cubic AsB, Hf replacing B, charge -1, Hf relaxed off the site, like an interstitial beside a vacancy by DFT-HSE06 (remark: rough, as its electronic state depends on the k-points; rough, as a distortion around the defect is nearly unstable) => Hf–As bond-stretching force constant (5th to 6th closest As atoms among the neighbours of Hf and of its original site) 8.0 eV/Å², Hf–As bond-stretching force constant (7th closest As atom among the neighbours of Hf and of its original site) 0.4 eV/Å²